Computed values

r2SCAN + T-matrix and Boltzmann transport gives I on P's site in zinc-blende InP in F-43m (charge +2, no free-carrier scattering, 1e20 defects/cm³, 300 K, relaxation-time approximation) (remark: this method missed its lab check on dopants that give free carriers; the defect's scattering is probably a little low) a cut-off frequency below which phonon modes account for 50% of the lattice heat conduction of 0.81 THz and a mean free path below which phonons carry 50% of the heat of 630 nm.
PBEsol (partly with r2SCAN force constants) + T-matrix and Boltzmann transport predicts that Mn on the Si site (Mn_Si) in 4H-SiC (4H polytype, quasi-cubic (k) Si site, charge -2, 5 unpaired electrons, no free-carrier scattering, 1e20 defects/cm³, 300 K, relaxation-time approximation) (remark: the same calculation in r2SCAN missed its lab check on dopants that give free carriers; the defect's scattering is probably a little low; leaves out scattering by the defect's spin or reorientation) has a cut-off frequency below which phonon modes account for 50% of the lattice heat conduction of 2.6 THz and a mean free path below which phonons carry 50% of the heat of 1200 nm.
PBEsol (partly with r2SCAN force constants) + T-matrix and Boltzmann transport gives B on the In site (B_In) in bixbyite In2O3 (C2-symmetric In site, neutral, B relaxed off the site, like an interstitial beside a vacancy, 1e20 defects/cm³, 300 K, relaxation-time approximation) (remark: the same calculation in r2SCAN missed its lab check) a cut-off frequency below which phonon modes account for 50% of the lattice heat conduction of 1.1 THz and a mean free path below which phonons carry 50% of the heat of 160 nm.
HSE06 (partly with r2SCAN force constants) + T-matrix and Boltzmann transport gives interstitial Mg in zinc-blende GeSi in F-43m (ordered model, charge +2, no free-carrier scattering, 1e20 defects/cm³, 300 K, relaxation-time approximation) (remark: the same calculation in r2SCAN missed its lab check on dopants that give free carriers; the real, disordered material conducts heat much less well) a cut-off frequency below which phonon modes account for 50% of the lattice heat conduction of 1.8 THz and a mean free path below which phonons carry 50% of the heat of 1000 nm.
PBEsol (partly with r2SCAN force constants) + T-matrix and Boltzmann transport predicts that a substitutional F atom (F_C) in cubic diamond (C) (1 × 10²⁰ cm⁻³ defects in the +2 charge state, 1 unpaired electron each, at 300 K in the relaxation time approximation, excluding scattering by free carriers) (remark: the same calculation in r2SCAN missed its lab check on dopants that give free carriers; leaves out scattering by the defect's spin or reorientation; from a small supercell, whose images affect the defect strongly; rough, as a distortion around the defect is nearly unstable; rough, as it relaxed to another structure than r2SCAN's; that move may be an artifact of one k-point) has a cut-off frequency below which phonon modes account for 50% of the lattice heat conduction of 6.8 THz and a mean free path below which phonons carry 50% of the heat of 650 nm.
PBEsol (partly with r2SCAN force constants) + T-matrix and Boltzmann transport gives Cr on the Mg site (Cr_Mg) in rock-salt MgO (charge state +1, 3 unpaired electrons, free-carrier scattering neglected, defect concentration 1 × 10²⁰ cm⁻³, T = 300 K, RTA) (remark: the same calculation in r2SCAN missed its lab check on dopants that give free carriers; the defect's scattering is probably a little low; leaves out scattering by the defect's spin or reorientation) a cut-off frequency below which phonon modes account for 50% of the lattice heat conduction of 6.1 THz and a mean free path below which phonons carry 50% of the heat of 34 nm.
r2SCAN + T-matrix and Boltzmann transport predicts that P on the Zn site (P_Zn) in ZnInGaO4 (zinc indium gallium oxide) in R3m (single-mode RTA at T = 300 K, ordered approximant, net defect charge +3 e, 1×10²⁶ defects/m³, e-ph scattering omitted) (remark: this method missed its lab check on dopants that give free carriers; the defect's scattering is probably a little low; the real, disordered material conducts heat much less well) has a cut-off frequency below which phonon modes account for 50% of the lattice heat conduction of 1.3 THz and a mean free path below which phonons carry 50% of the heat of 310 nm.
r2SCAN + T-matrix and Boltzmann transport predicts that As on the N site (As_N) in c-BN (charge state +2, free-carrier scattering neglected, defect concentration 1 × 10²⁰ cm⁻³, T = 300 K, RTA) (remark: this method missed its lab check on dopants that give free carriers; the defect's scattering is probably a little low; rough, as its electronic state depends on the k-points; the force constants are rough) has a cut-off frequency below which phonon modes account for 50% of the lattice heat conduction of 7.9 THz and a mean free path below which phonons carry 50% of the heat of 77 nm.
PBEsol (partly with r2SCAN force constants) + T-matrix and Boltzmann transport gives Gd on the Al site (Gd_Al) in wurtzite AlN in P6_3mc (uncharged defects at 1E20/cm3, 300 K, relaxation-time approx.) (remark: the same calculation in r2SCAN missed its lab check) a cut-off frequency below which phonon modes account for 50% of the lattice heat conduction of 6.9 THz and a mean free path below which phonons carry 50% of the heat of 45 nm.
PBEsol (partly with r2SCAN force constants) + T-matrix and Boltzmann transport predicts that Sn on the As site (Sn_As) in zinc-blende AlAs in F-43m (charge state -1, free-carrier scattering neglected, defect concentration 1 × 10²⁰ cm⁻³, T = 300 K, RTA) (remark: the same calculation in r2SCAN missed its lab check on dopants that give free carriers; the defect's scattering is probably a little low) has a cut-off frequency below which phonon modes account for 50% of the lattice heat conduction of 1.5 THz and a mean free path below which phonons carry 50% of the heat of 320 nm.
HSE06 (partly with r2SCAN force constants) + T-matrix and Boltzmann transport gives an interstitial F atom (F_i) in corundum (Al2O3) (charge state -1, free-carrier scattering neglected, defect concentration 1 × 10²⁰ cm⁻³, T = 300 K, RTA) (remark: the same calculation in r2SCAN missed its lab check on dopants that give free carriers; the defect's scattering is probably a little low) a cut-off frequency below which phonon modes account for 50% of the lattice heat conduction of 4.2 THz and a mean free path below which phonons carry 50% of the heat of 58 nm.
HSE06 (partly with r2SCAN force constants) + T-matrix and Boltzmann transport predicts that an interstitial Au atom (Au_i) in diamond-cubic Ge in Fd-3m (charge state +1, free-carrier scattering neglected, defect concentration 1 × 10²⁰ cm⁻³, T = 300 K, RTA) (remark: the same calculation in r2SCAN missed its lab check on dopants that give free carriers; rough, as an atom is too loosely held to be harmonic) has a cut-off frequency below which phonon modes account for 50% of the lattice heat conduction of 0.96 THz and a mean free path below which phonons carry 50% of the heat of 500 nm.
PBEsol (partly with r2SCAN force constants) + T-matrix and Boltzmann transport gives C on the Be site (C_Be) in wurtzite BeO (charge state +2, free-carrier scattering neglected, defect concentration 1 × 10²⁰ cm⁻³, T = 300 K, RTA) (remark: the same calculation in r2SCAN missed its lab check on dopants that give free carriers; the defect's scattering is probably a little low) a cut-off frequency below which phonon modes account for 50% of the lattice heat conduction of 6.1 THz and a mean free path below which phonons carry 50% of the heat of 120 nm.
r2SCAN + T-matrix and Boltzmann transport gives Ta on Si's site in diamond cubic Si in Fd-3m (charge +1, Ta relaxed off the site, no free-carrier scattering, 1e20 defects/cm³, 300 K, relaxation-time approximation) (remark: this method missed its lab check on dopants that give free carriers) a cut-off frequency below which phonon modes account for 50% of the lattice heat conduction of 1.3 THz and a mean free path below which phonons carry 50% of the heat of 580 nm.
HSE06 (partly with r2SCAN force constants) + T-matrix and Boltzmann transport gives Pt on Ga's site in wurtzite GaN in P63mc (neutral, 3 unpaired electrons, 1e20 defects/cm³, 300 K, relaxation-time approximation) (remark: the same calculation in r2SCAN missed its lab check; leaves out scattering by the defect's spin or reorientation) a cut-off frequency below which phonon modes account for 50% of the lattice heat conduction of 3.6 THz and a mean free path below which phonons carry 50% of the heat of 140 nm.